Simulation summary

Within r²SCAN, an O vacancy in a stack of amorphous SiO2 between TiN(001) electrodes with 1.7 more O per nm² (5.8 Å from the electrode's outer plane at interface 1, in the amorphous SiO2, at a site bonded to 2 Si, 8.6×10¹³ per cm²) (remark: one site in one model) is found to have a stable charge state for EF at the electrode Fermi level of 0.00 e, a Bader electrons gained by the electrode from the defect of 0.00 and a shortest distance across the vacancy, Si-Si of 2.42 Å.
Within HSE06, an O vacancy in a stack of monoclinic HfO2(001) between Ti3AlC(001) electrodes (4.9 Å from the electrode's outer plane at interface 1, in the monoclinic HfO2, at a site bonded to 3 Hf, 7.5×10¹³ per cm²) (remark: one site in one model; includes a false magnetism of the electrode) is found to have a stable charge state for EF at the electrode Fermi level of 0.00 e, a Bader electrons gained by the electrode from the defect of 0.00 and a shortest distance across the vacancy, Hf-Hf of 3.23 Å.
Within LAK, an O vacancy in a stack of amorphous HfO2 between TaN(001) electrodes (5.7 Å from the electrode's outer plane at interface 1, in the amorphous HfO2, at a site bonded to 4 Hf, 8.0×10¹³ per cm²) (remark: one site in one model) is found to have a stable charge state for EF at the electrode Fermi level of 0.00 e and a Bader electrons gained by the electrode from the defect of 0.02.
substitutional F on the O site in the TiN(001)/m-ZrO2(010)/TiN(001) MIM stack, O-rich by 5.5 per nm² (10.0 Å from the electrode's outer plane at interface 1, in the monoclinic ZrO2, at a site bonded to 3 Zr, 9.2×10¹³ per cm²) was studied in r²SCAN (remark: one site in one model), where its stable charge state for EF at the electrode Fermi level equals 1 e, its Bader electrons gained by the electrode from the defect equals 0.36, its charge state of the F atom by Bader charge partitioning equals -0.81 e and its nearest-neighbor distance of the F atom, to Zr equals 2.18 Å.
Cl_O in Mo(110)/m-HfO2(010)/Mo(110) (O excess of 5.6 nm⁻²) (10.1 Å from the electrode's outer plane at interface 1, in the monoclinic HfO2, at a site bonded to 3 Hf, 9.4×10¹³ per cm²) was studied in LAK (remark: one site in one model), where its stable charge state for EF at the electrode Fermi level equals 1 e, its Bader electrons gained by the electrode from the defect equals 0.37 and its charge state of the Cl atom by Bader charge partitioning equals -0.71 e.
an O vacancy in a stack of amorphous Al2O3 between W(110) electrodes (8.4 Å from the electrode's outer plane at interface 2, in the amorphous Al2O3, at a site bonded to 3 Al, 8.8×10¹³ per cm²) was studied in r²SCAN (remark: one site in one model; another charge is nearly as low), where its stable charge state for EF at the electrode Fermi level equals 0.00 e and its shortest distance across the vacancy, Al-Al equals 2.75 Å.
an O vacancy in a stack of monoclinic HfO2(010) between TiN(001) electrodes with 3.7 more O per nm² (4.7 Å from the electrode's outer plane at interface 1, in the monoclinic HfO2, at a site bonded to 3 Hf, 9.4×10¹³ per cm²) was studied in LAK (remark: one site in one model; the charge is unsure), where its stable charge state for EF at the electrode Fermi level equals 2 e.
Within HSE06, V_O in an W(110)/a-SiO2/W(110) stack with 1.8 extra O atoms per nm² (5.7 Å from the electrode's outer plane at interface 1, in the amorphous SiO2, at a site bonded to 2 Si, 8.8×10¹³ per cm²) (remark: one site in one model) is found to have a stable charge state for EF at the electrode Fermi level of 0.00 e, a Bader electrons gained by the electrode from the defect of 0.01 and a shortest distance across the vacancy, Si-Si of 2.35 Å.